Calculated properties

Formula; Functional; Remark; Result
single Rh adatom at a B-type step on Rh(111) with Sn in every other edge site; RPBE; "the same calculation in r2SCAN+rVV10 missed its lab check on barriers; the adatom is metastable, as it's lower once it enters or rearranges the surface; the added element's arrangement is assumed"; "diffusion barrier for hops on the terrace above the step 0.166 eV; barrier to adatom hopping along the ascending step edge, on the lower terrace side 0.569 eV; exchange barrier for interlayer transport down the step, measured from the upper-edge site 0.092 eV; step-edge (Ehrlich–Schwoebel) barrier for interlayer exchange, descent saddle minus terrace saddle 0.045 eV"
a single Cu adatom at a close-packed step, with Mn in every second site of its edge, of Cu(100); GGA-PBEsol; "the same calculation in r2SCAN+rVV10 missed its lab check on barriers; the added element's arrangement is assumed"; "diffusion barrier for hops on the terrace above the step 0.643 eV; barrier to adatom hopping along the ascending step edge, on the lower terrace side 0.412 eV; step-descent barrier by hopping, from the upper step edge 0.827 eV; ΔEES for the hopping mechanism, ETS(descent) − ETS(terrace) 0.189 eV; exchange barrier for interlayer transport down the step, measured from the upper-edge site 0.501 eV; step-edge (Ehrlich–Schwoebel) barrier for interlayer exchange, descent saddle minus terrace saddle -0.137 eV"